Computed values

When In2As (No. 194) is calculated with HSE06 (remark: without LO-TO splitting), the highest Γ-point phonon frequency is 137 cm⁻¹.
We ran PBEsol on Sr2GeS4 (No. 11) (remark: without LO-TO splitting) and found that its highest Γ-point phonon frequency is 407 cm⁻¹.
We ran PBEsol on CdGeN2 (No. 122) (remark: without LO-TO splitting) and found that its highest Γ-point phonon frequency is 759 cm⁻¹.
We ran PET-OMat-S (machine-learned potential) on ScRu3B2 (No. 191) (remark: without LO-TO splitting) and found that its highest Γ-point phonon frequency is 659 cm⁻¹.
We ran r²SCAN on PdGaAl (No. 216) (remark: without LO-TO splitting) and found that its highest Γ-point phonon frequency is 249 cm⁻¹.
When YRu6P4 (No. 187) is calculated with PET-OMAD-S (machine-learned potential) (remark: without LO-TO splitting), the highest Γ-point phonon frequency is 414 cm⁻¹.
When tetragonal YC2 (I4/mmm) (+1% uniaxial strain along [110]) is calculated with PBEsol (remark: without LO-TO splitting), the highest Γ-point phonon frequency is 1649 cm⁻¹.
We ran MACE-MPA-0 (machine-learned potential) on Mg2Zn2Se3Te (No. 5) (remark: without LO-TO splitting) and found that its highest Γ-point phonon frequency is 258 cm⁻¹.
When Sr2ScTaO6 (No. 123) is calculated with HSE06 (remark: without LO-TO splitting), the highest Γ-point phonon frequency is 864 cm⁻¹.
When L12 TaAl3 is calculated with r²SCAN (remark: without LO-TO splitting), the highest Γ-point phonon frequency is 346 cm⁻¹.
When Cd2OS (No. 156) (1 GPa) is calculated with HSE06 (remark: without LO-TO splitting), the highest Γ-point phonon frequency is 429 cm⁻¹.
When Ca3Zn3BiP2H3 (No. 146) is calculated with r²SCAN (remark: without LO-TO splitting), the highest Γ-point phonon frequency is 1332 cm⁻¹.
When In3P2As (No. 186) is calculated with PBEsol (remark: without LO-TO splitting), the highest Γ-point phonon frequency is 327 cm⁻¹.
We ran r²SCAN on Li2ClI (I-42d) (+1.5% biaxial strain in the (001) plane) (remark: without LO-TO splitting) and found that its highest Γ-point phonon frequency is 375 cm⁻¹.
We ran PBEsol on CdY2PbO6 (No. 146) (remark: without LO-TO splitting) and found that its highest Γ-point phonon frequency is 565 cm⁻¹.
When Sc6Sn2N (No. 225) is calculated with r²SCAN (remark: without LO-TO splitting), the highest Γ-point phonon frequency is 450 cm⁻¹.